First-principles data

1. one additional Br atom incorporated in an amorphous Ti$_{37}$Al$_{27}$C$_{36}$ matrix, in one cell, at the most stable site, with nearby atoms Al 2.51, Ti 2.62, Ti 2.66, Ti 2.74 Å away, without zero-point energy: PBEsol on rescaled r2SCAN geometries (remark: not checked against measurements; the glass itself settled at a site, which makes this unsure; a most stable site has a host atom moved to another place, and a lower one may have been missed; a learned potential made the glass) solution energy at the most stable site (per atom, from Br2 gas) -0.33 eV